First-principles data

When the (11-20) face of Ga3InP3Sb (P3m1) (6.0 Å film) is calculated with r2SCAN+rVV10+SOC (remark: doubtful: it includes the strain energy of another functional's geometry), the surface energy is 0.73 J/m2.

We ran SevenNet-0 (machine-learned potential) on a N substitutional on O (6-fold site) in RuSrBa2O6 (I4/m) (1 in 24) (remark: not the ground state) and found that its energy of substitution is 3.71 eV.

When the (1 1 0) face of Mg2STe (I-42d) (10.7 Å film) is calculated with BLYP, the conduction band minimum below the vacuum level is 3.07 eV.

When RuCr4 (I4/m) is calculated with OFR2, the computed band gap Eg is 0.00 eV.

We ran r2SCAN+rVV10 on a neutral missing W atom (site 1 of 3) in MoW3S3Te5 (P1) (24-atom cell) and found that its mean outward NN displacement Δr around the defect is 0.011 Å and its greatest distance moved by any host atom is 0.380 Å.

When a Ni substitutional on W in D019 Ir3W (1 in 6) is calculated with DFT (PBEsol), the energy of substitution is 1.68 eV.

We ran r2SCAN+SOC on Ba3Pd2Zn4 (C2/m) and found that its average DOS within approximately ±0.2 eV of the Fermi level is 0.644 states/eV per atom.

When a Bi substitutional on Te (site 1 of 3) in Sr6SeTe5 (C2/m) (1 in 15) is calculated with mTASK, the total spin magnetic moment of the cell is 0.986 μ_B and the highest spin magnetic moment among all atomic sites is 0.374 μ_B.

When GaRu2W (P4/mmm) is calculated with DFT (r2SCAN), the a-axis length is 2.984 Å and the c-axis length is 6.315 Å.

When Co5Cu7 (Cmmm) is calculated with r2SCAN+rVV10 (remark: doubtful: it includes the strain energy of another functional's geometry), the enthalpy of formation is 0.12 eV per atom.

We ran HISS on a neutral missing Co atom (9-fold site) in In4Co2Sc3 (P-6) (27-atom cell) and found that its average DOS within approximately ±0.4 eV of the Fermi level is 0.258 states/eV per atom, its electron spin polarization in an energy window around EF is 7.91 %, its total spin magnetic moment of the cell is 1.455 μ_B and its highest spin magnetic moment among all atomic sites is 1.425 μ_B.

We ran DFT (r2SCAN) on a neutral missing Ag atom in AgPd6Sb (P4/mmm) (32-atom cell, from the pure elements) and found that its energy of formation is 1.51 eV.

We ran DFT (r2SCAN) on a neutral Mn antisite on the Fe site in FeMnSr2O6 (P4/mmm) (40-atom cell) and found that its mean outward NN displacement Δr around the defect is 0.003 Å and its greatest distance moved by any host atom is 0.011 Å.

When Ir3Mn (Pm-3m) is calculated with DFT (PBEsol), the atomic volume is 13.5 Å3/atom.

We ran DFT (PBEsol) on Ru2O5 (C2/m) and found that its atomic volume is 12.6 Å3/atom.

When an Al substitutional on Ge (site 4 of 5) in Ge15Si (Fmm2) (1 in 30) is calculated with PET-OMat-S+D3(BJ) (machine-learned potential), the energy of substitution is 0.34 eV.